[rev-vdW-DF2] monolayer GaSe-type InS on a polar monolayer of α-In2Se3-type In2S3, 1×1 on 1×1 cells, the polar layer strained to fit, the polar layer's dipole towards GaSe-type InS, which lies on its fourfold side (remark: not checked against measurements): distance from the top atomic plane of the lower layer to the bottom atomic plane of the upper layer = 2.900 Å, electrostatic potential difference (top vacuum minus bottom vacuum) = 1.421 V
[LDA] bilayer In2S3 in the α-In2Se3 structure with oppositely polarized layers (octahedral sides inward, AbBcA BaCcB stacking), anion sites in capitals, lowest plane first, at a biaxial strain of +4% (remark: not checked against measurements): distance from the top atomic plane of the lower layer to the bottom atomic plane of the upper layer = 2.646 Å, electrostatic potential of the top vacuum region relative to the bottom one = -4.7 mV, interlayer shear mode of rigid layers = 19.2 cm⁻¹, layer-breathing phonon frequency with the layers treated as rigid = 29.0 cm⁻¹, ΔV (electrostatic potential averaged over atomic sites, top layer − bottom layer) = -3.1 mV
[rev-vdW-DF2] bilayer of GaSe-type GaInS2 (S-In-Ga-S from the bottom) on GaSe-type GaInS2 (S-Ga-In-S from the bottom) in AbbA BaaB stacking, stacking order: bottom → top, anions: uppercase (remark: not checked against measurements): distance from the top atomic plane of the lower layer to the bottom atomic plane of the upper layer = 3.025 Å, interlayer shear mode of rigid layers = 14.3 cm⁻¹, layer-breathing phonon frequency with the layers treated as rigid = 29.2 cm⁻¹
[rev-vdW-DF2] AbA-BcB-stacked parallel H-WTe2 bilayer, stacking order: bottom → top, anions: uppercase (remark: not checked against measurements; sensitive to the choice of valence shells): distance from the top atomic plane of the lower layer to the bottom atomic plane of the upper layer = 3.463 Å
[LDA] a bilayer of MoSSe (Se-Mo-S from the bottom) on MoSSe (S-Mo-Se from the bottom) in AbA BcB stacking, at +4% biaxial strain, sites lettered from the bottom, anions in capitals (remark: not checked against measurements): distance from the top atomic plane of the lower layer to the bottom atomic plane of the upper layer = 3.003 Å, electrostatic potential of the top vacuum region relative to the bottom one = -71.8 mV, interlayer shear mode of rigid layers = 22.8 cm⁻¹, layer-breathing phonon frequency with the layers treated as rigid = 34.3 cm⁻¹, valence band splitting at the K point (top two bands) = 86 meV, ΔV (electrostatic potential averaged over atomic sites, top layer − bottom layer) = -68.9 mV
[r2SCAN+rVV10] bilayer of HfSSe (S-Hf-Se from the bottom) in AbC AbC stacking, stacking order: bottom → top, anions: uppercase: distance from the top atomic plane of the lower layer to the bottom atomic plane of the upper layer = 3.082 Å, interlayer shear mode of rigid layers = 15.1 cm⁻¹, layer-breathing phonon frequency with the layers treated as rigid = 28.8 cm⁻¹